First-principles data

Formula & Space group & System & Theory & Volume [Å³ per atom] \\
\hline
PbZr3O4F6 & Fm-3m & at 8 GPa & r²SCAN & 11 \\
MgMn7O8 & Cm & - & PBE+U & 14 \\